First-principles data

optB88-vdW//rev-vdW-DF2 gives the reaction HCHO* → CH2* + O* on Rh(111) precovered with 1.9 (EtCp) per nm² (1.57 nm² cell) (remark: the same calculation in rev-vdW-DF2 missed its lab check on clean surfaces' barriers; the clean surface's cell may differ in width) a change in transition-state energy from the clean surface, with both energies relative to the gas of 0.00 eV.

transition-state theory on r2SCAN+rVV10 with PBEsol's prefactor predicts that the isolated Sn adatom on Pt(111) at an A step (square microfacet) (remark: this method missed its lab check on barriers; the slab's magnetism may be an artefact) has an edge-diffusion jump rate per path along the base of the step at 25 °C of 32000 s⁻¹, an edge-diffusion jump rate per path along the base of the step at 100 °C of 1.3e+06 s⁻¹, an edge-diffusion jump rate per path along the base of the step at 250 °C of 8.4e+07 s⁻¹ and an edge-diffusion jump rate per path along the base of the step at 400 °C of 8.6e+08 s⁻¹.

ωB97M-V/C-PCM//B3LYP-D4 gives the aqueous cleavage of the Si-O bond of SiF3-OTi(OH)3 (a cluster model of a silicate of Ti) by HF with H3O⁺ (3 further explicit waters, etchant at 1 mol/L, its parts already together, an alternative to the lowest path found, associative path) (remark: this method missed its lab check; the metal has fewer neighbors than in many solids, so may react far more easily than its film; the metal may hold too few waters; forms with a further bridge, which can be much lower, were left out) an overall free-energy barrier ΔG‡ (25 °C, largest climb from the reactants or any earlier minimum) of 43.0 kJ/mol.

LAK ΔSCF on r2SCAN geometries predicts that a Zn atom (neighbours O at 1.94, 1.98 and 2.00 Å; H at 1.64 Å; nearest metal Zn at 2.74 Å; 1.64 Å from the defect) at an O vacancy holding one H (charge -1; as H on metal; the missing O was bonded to 2 In and 2 Zn; nearest metals Zn at 1.9 Å, In at 1.9 Å, Zn at 2.1 Å, In at 2.4 Å and Zn at 2.7 Å) in non-crystalline In-Zn oxide of metal composition In:Zn = 1:3 (remark: not checked against measurements; a learned potential made the glass; it may ionize in a larger cell; metals trap two of the electrons, and in HSE06 such forms are almost never as stable as charge +1; without the cell's charged background, about 0.2 eV higher per unit of positive charge) has a Zn 2p core-level binding energy shift relative to the Zn average in the defect-free film of -0.26 eV.

r2SCAN+rVV10 predicts that a vacuum-separated ZrO2 (111) slab containing 6 cation planes and constructed from the non-centrosymmetric orthorhombic structure (space group Pca2_1) (polar axis c, with 1 × (OH⁻ added on the positive face and H⁺ added on the negative face), doped with 1 Ti for Zr per 46 Å² cell, dopants in the middle layers) (remark: not checked against measurements) has a mean change on doping in the bond vectors of cation layer 1, counted from the polarization's positive face of 0.01 Å, a mean change on doping in the bond vectors of cation layer 2, counted from the polarization's positive face of 0.02 Å, a mean change on doping in the bond vectors of cation layer 3, counted from the polarization's positive face of 0.04 Å, a mean change on doping in the bond vectors of cation layer 4, counted from the polarization's positive face of 0.09 Å, a mean change on doping in the bond vectors of cation layer 5, counted from the polarization's positive face of 0.04 Å and a mean change on doping in the bond vectors of cation layer 6, counted from the polarization's positive face of 0.01 Å.

PBEsol on HSE06 geometries predicts that Al on Zr's site next to Si on Hf's site in HfZrO4 (space group Pc) (polar orthorhombic phase, Hf and Zr in alternate (001) planes, charge 0, spin 1/2, about C1 symmetry, nucleus: Zr with 7 O at 2.03 to 2.33 Å, 3.58 Å from the atom with the most spin) (remark: a lower, rearranged state exists) has a quadrupolar coupling constant of ⁹¹Zr of -33.7 MHz and a Voronoi spin population of the atom of -0.001 electrons.

r2SCAN predicts that an O atom (bonded to 2 Ga and 2 Zn; 3.53 Å from the defect) at interstitial H (charge -1; as a hydroxyl; nearest metals Ga at 2.4 Å, Ga at 2.4 Å, Ga at 2.5 Å, In at 2.6 Å and Ga at 2.8 Å) in amorphous multicomponent oxide with In, Ga and Zn cations in a mole ratio of 1:4:1 (remark: not checked against measurements; a learned potential made the glass; metals trap two of the electrons, and in HSE06 such forms are almost never as stable as charge +1; includes a lasting rearrangement of the glass; without the cell's charged background, about 0.2 eV higher per unit of positive charge; with the core hole its sign may differ) has an initial-state O 1s binding energy relative to the average for oxygen in the defect-free film of 0.12 eV and a ΔEB(O 1s, initial state) with respect to the same site in the defect-free cell of -0.33 eV.

RPBE predicts that an isolated nickel adatom on the (111) surface of silver subjected to 3% tensile biaxial strain (remark: the same calculation in r2SCAN+rVV10 missed its lab check on metal adatoms) has an atomic adsorption energy with respect to the isolated atom (negative means binding) of -2.095 eV.

HSE06 on r2SCAN geometries gives an O atom (bonded to 1 In, 1 Ga and 1 Zn; 3.23 Å from the defect) at an O vacancy (charge 0; the missing O was bonded to 1 In and 2 Zn; nearest metals Zn at 1.7 Å, Zn at 1.8 Å, In at 1.8 Å, In at 3.2 Å and Ga at 3.5 Å) in amorphous multicomponent oxide with In, Ga and Zn cations in a mole ratio of 3:1:2 (remark: such values missed their lab check; a learned potential made the glass; the sign means little, as η is near 1) a C_Q (e²qQ/h) of ¹⁷O of 5.65 MHz.

r2SCAN+rVV10//rev-vdW-DF2 gives HCHO(a) → CH2(a) + O(a) on CoSi2(110)-Co/Si (remark: the same calculation in rev-vdW-DF2 missed its lab check) a barrier height from the adsorbed reactant to the transition state of 0.58 eV and a TS energy vs. gas-phase reactant of -1.60 eV.

HISS predicts that the V_S defect in zincblende ZnS (space group F-43m) (total magnetic moment 1 μB for q = +1 and 0 μB for q = 0) (remark: one charge is never the lowest (negative U); one vibration describes it poorly; from an extrapolated curve; such barriers missed their lab check, and real ones can be far lower) has a classical thermal barrier for hole capture from the 1D configuration-coordinate model, starting charge state 0 of 0.02 eV.

r2SCAN + transition-state theory predicts that hydrogen interstitial in melt-quenched amorphous InGaZnO4 (270 K/ps) (averaged over samples) (remark: a learned potential made the glass; the activation energy is too high, to judge by measurements) has a log10 of the defect diffusion coefficient in cm²/s for charge state +1 at 100 °C of -18.3.